DFT (r2SCAN) predicts that Sr at the Ga position (Sr$_{Ga}$) in hexagonal GaN (overall spin moment 2 μB when the defect charge is +1, 1 μB when it is 0) (remark: one charge would lose its carrier to a band; from an extrapolated curve; such values missed their lab check) has a ΔE$_{rel}$ at q = +1, initial geometry q = 0 of 0.25 eV and a mean number of phonons emitted (Huang–Rhys factor) on relaxing in charge state +1 from the charge 0 geometry of 9.0.
HISS predicts that substitutional Ru (Ru$_{C}$) in diamond (C) (overall spin moment 0 μB when the defect charge is 0, 1 μB when it is -1) (remark: such values missed their lab check) has a ΔE$_{rel}$ at q = 0, initial geometry q = -1 of 0.38 eV, a mean number of phonons emitted (Huang–Rhys factor) on relaxing in charge state 0 from the charge -1 geometry of 10, a ħΩ (charge 0, 0/-1 configuration coordinate) of 37 meV, a ΔE$_{rel}$ at q = -1, initial geometry q = 0 of 0.32 eV, a mean number of phonons emitted (Huang–Rhys factor) on relaxing in charge state -1 from the charge 0 geometry of 9.8 and a ħΩ (charge -1, 0/-1 configuration coordinate) of 33 meV.
hybrid DFT (HSE06) gives substitutional Rh (Rh$_{Ge}$) in diamond-cubic Ge (space group Fd$\bar{3}$m) (overall spin moment 1 μB when the defect charge is 0, 0 μB when it is -1) (remark: such values missed their lab check) a ΔE$_{rel}$ at q = 0, initial geometry q = -1 of 0.18 eV, a mean number of phonons emitted (Huang–Rhys factor) on relaxing in charge state 0 from the charge -1 geometry of 17, a ħΩ (charge 0, 0/-1 configuration coordinate) of 11 meV, a ΔE$_{rel}$ at q = -1, initial geometry q = 0 of 0.19 eV, a mean number of phonons emitted (Huang–Rhys factor) on relaxing in charge state -1 from the charge 0 geometry of 17 and a ħΩ (charge -1, 0/-1 configuration coordinate) of 11 meV.
DD-r2SCAN predicts that substitutional Mn (Mn$_{Si}$) in diamond cubic Si (overall spin moment 2 μB when the defect charge is +1, 3 μB when it is 0) (remark: may be a broken-symmetry spin state; such values missed their lab check) has a ΔE$_{rel}$ at q = +1, initial geometry q = 0 of 0.10 eV, a mean number of phonons emitted (Huang–Rhys factor) on relaxing in charge state +1 from the charge 0 geometry of 5.2, a ħΩ (charge +1, +1/0 configuration coordinate) of 19 meV, a ΔE$_{rel}$ at q = 0, initial geometry q = +1 of 0.10 eV, a mean number of phonons emitted (Huang–Rhys factor) on relaxing in charge state 0 from the charge +1 geometry of 5.3 and a ħΩ (charge 0, +1/0 configuration coordinate) of 19 meV.
DFT (r2SCAN) gives Hf at the Al position (Hf$_{Al}$) in α-Al$_{2}$O$_{3}$ (space group R$\bar{3}$c) (overall spin moment 1 μB when the defect charge is 0, 0 μB when it is -1) (remark: from an extrapolated curve; such values missed their lab check) a ΔE$_{rel}$ at q = -1, initial geometry q = 0 of 1.77 eV.
hybrid DFT (HSE06) predicts that C at the O position (C$_{O}$) in low quartz (O$_{2}$Si) (M$_{tot}$ = 1 μ_B at q = +1, M$_{tot}$ = 2 μ_B at q = 0, metastable state at q = 0) (remark: one charge is never the lowest (negative U); such values missed their lab check) has a ΔE$_{rel}$ at q = +1, initial geometry q = 0 of 2.41 eV.
hybrid DFT (HSE06) predicts that Mo at the In position (Mo$_{In}$) in bixbyite In$_{2}$O$_{3}$ (In site surrounded by 6 O atoms averaging 2.19 Å away, m$_{tot}$(q = +2) = 1 μB, m$_{tot}$(q = +1) = 2 μB, q = +2 not in its ground-state configuration) (remark: such values missed their lab check) has a ΔE$_{rel}$ at q = +2, initial geometry q = +1 of 0.89 eV, a mean number of phonons emitted (Huang–Rhys factor) on relaxing in charge state +2 from the charge +1 geometry of 15, a ħΩ (charge +2, +2/+1 configuration coordinate) of 54 meV, a ΔE$_{rel}$ at q = +1, initial geometry q = +2 of 0.88 eV, a mean number of phonons emitted (Huang–Rhys factor) on relaxing in charge state +1 from the charge +2 geometry of 16 and a ħΩ (charge +1, +2/+1 configuration coordinate) of 52 meV.
HISS gives a Ti–vacancy defect pair (Ti$_{Si}$–v$_{C}$) in 4H-CSi (space group P6$_{3}$mc) (hexagonal C site plus cubic (k) Si site, M(q = +1) = 1 μ_B, M(q = 0) = 0 μ_B) (remark: the spin is unsure; a lower electronic state was found; such values missed their lab check) a ΔE$_{rel}$ at q = +1, initial geometry q = 0 of 0.53 eV, a mean number of phonons emitted (Huang–Rhys factor) on relaxing in charge state +1 from the charge 0 geometry of 12, a ħΩ (charge +1, +1/0 configuration coordinate) of 38 meV, a ΔE$_{rel}$ at q = 0, initial geometry q = +1 of 0.58 eV, a mean number of phonons emitted (Huang–Rhys factor) on relaxing in charge state 0 from the charge +1 geometry of 12 and a ħΩ (charge 0, +1/0 configuration coordinate) of 44 meV.
DD-r2SCAN gives Ag at the Ti position (Ag$_{Ti}$) in rutile O$_{2}$Ti (overall spin moment 1 μB when the defect charge is -2, 0 μB when it is -3) (remark: depends on the cell's size; such values missed their lab check) a ΔE$_{rel}$ at q = -2, initial geometry q = -3 of 0.76 eV, a mean number of phonons emitted (Huang–Rhys factor) on relaxing in charge state -2 from the charge -3 geometry of 15, a ħΩ (charge -2, -2/-3 configuration coordinate) of 42 meV, a ΔE$_{rel}$ at q = -3, initial geometry q = -2 of 0.79 eV, a mean number of phonons emitted (Huang–Rhys factor) on relaxing in charge state -3 from the charge -2 geometry of 16 and a ħΩ (charge -3, -2/-3 configuration coordinate) of 39 meV.
DD-r2SCAN gives a Sb–H defect pair (Sb$_{Si}$–H$_{i}$) in zinc-blende GeSi (ordered-alloy cell, spin magnetization 0 μB with defect charge +2 and 1 μB with defect charge +1, defect charge +1 taken in a metastable atomic arrangement) (remark: one charge is never the lowest (negative U); the pair isn't bound at some charges; such values missed their lab check) a ΔE$_{rel}$ at q = +2, initial geometry q = +1 of 0.07 eV, a mean number of phonons emitted (Huang–Rhys factor) on relaxing in charge state +2 from the charge +1 geometry of 3.4, a ħΩ (charge +2, +2/+1 configuration coordinate) of 21 meV, a ΔE$_{rel}$ at q = +1, initial geometry q = +2 of 0.07 eV, a mean number of phonons emitted (Huang–Rhys factor) on relaxing in charge state +1 from the charge +2 geometry of 3.4 and a ħΩ (charge +1, +2/+1 configuration coordinate) of 21 meV.
DD-r2SCAN gives C on Si's site next to interstitial H in β-Si3N4 (space group P63/m) (net spin 1 μB at charge -2 and 0 μB at charge -3, in a metastable form at charge -2) (remark: one charge is never the lowest (negative U); such values missed their lab check) a ΔE$_{rel}$ at q = -2, initial geometry q = -3 of 2.34 eV, a mean number of phonons emitted (Huang–Rhys factor) on relaxing in charge state -2 from the charge -3 geometry of 55, a ħΩ (charge -2, -2/-3 configuration coordinate) of 40 meV, a ΔE$_{rel}$ at q = -3, initial geometry q = -2 of 2.62 eV, a mean number of phonons emitted (Huang–Rhys factor) on relaxing in charge state -3 from the charge -2 geometry of 40 and a ħΩ (charge -3, -2/-3 configuration coordinate) of 63 meV.
DD-r2SCAN gives interstitial H (H$_{i}$) in HfO$_{4}$Si (space group I4$_{1}$/amd) (overall spin moment 0 μB when the defect charge is +1, 1 μB when it is 0) (remark: one charge is never the lowest (negative U); such values missed their lab check) a ΔE$_{rel}$ at q = +1, initial geometry q = 0 of 4.82 eV and a ΔE$_{rel}$ at q = 0, initial geometry q = +1 of 1.40 eV.
hybrid DFT (HSE06) gives Se on O's site in InGaZnO4 (space group P2/m) (with its cations ordered, on the O site with 2 Ga + 2 Zn neighbours at a mean 2.03 Å, net spin 0 μB at charge +2 and 1 μB at charge +1) (remark: one charge is never the lowest (negative U); from an extrapolated curve; such values missed their lab check) a ΔE$_{rel}$ at q = +1, initial geometry q = +2 of 2.51 eV.
DFT (r2SCAN) predicts that Se at the O position (Se$_{O}$) in monoclinic HfO$_{2}$ (O site surrounded by 3 Hf atoms averaging 2.08 Å away, m$_{tot}$(q = +6) = 0 μB, m$_{tot}$(q = +5) = 1 μB, q = +5 not in its ground-state configuration) (remark: it has rearranged away from the named sites; one charge is never the lowest (negative U); an unsure charge correction; such values missed their lab check) has a ΔE$_{rel}$ at q = +6, initial geometry q = +5 of 1.87 eV, a mean number of phonons emitted (Huang–Rhys factor) on relaxing in charge state +6 from the charge +5 geometry of 39, a ħΩ (charge +6, +6/+5 configuration coordinate) of 45 meV, a ΔE$_{rel}$ at q = +5, initial geometry q = +6 of 1.52 eV, a mean number of phonons emitted (Huang–Rhys factor) on relaxing in charge state +5 from the charge +6 geometry of 65 and a ħΩ (charge +5, +6/+5 configuration coordinate) of 20 meV.
HISS predicts that Li at the Ga position (Li$_{Ga}$) in beta-Ga$_{2}$O$_{3}$ (Ga site surrounded by 6 O atoms averaging 2.00 Å away, m$_{tot}$(q = -1) = 1 μB, m$_{tot}$(q = -2) = 0 μB, q = -1 not in its ground-state configuration) (remark: such values missed their lab check) has a ΔE$_{rel}$ at q = -1, initial geometry q = -2 of 1.25 eV, a mean number of phonons emitted (Huang–Rhys factor) on relaxing in charge state -1 from the charge -2 geometry of 29, a ħΩ (charge -1, -1/-2 configuration coordinate) of 38 meV, a ΔE$_{rel}$ at q = -2, initial geometry q = -1 of 1.42 eV, a mean number of phonons emitted (Huang–Rhys factor) on relaxing in charge state -2 from the charge -1 geometry of 29 and a ħΩ (charge -2, -1/-2 configuration coordinate) of 44 meV.
DD-r2SCAN gives Y at the La position (Y$_{La}$) in hexagonal La$_{2}$O$_{3}$ (space group P$\bar{3}$m1) (overall spin moment 1 μB when the defect charge is +1, 0 μB when it is 0) (remark: from an extrapolated curve; such values missed their lab check) a ΔE$_{rel}$ at q = +1, initial geometry q = 0 of 1.05 eV and a mean number of phonons emitted (Huang–Rhys factor) on relaxing in charge state +1 from the charge 0 geometry of 39.